Calculated properties

chalcopyrite CuAlSe2 by first-order quasi-harmonic phonons in HSE06 (with r²SCAN's k-mesh correction) → HSE06 maximum directional coefficient of thermal expansion at room temperature 11.8 ppm/K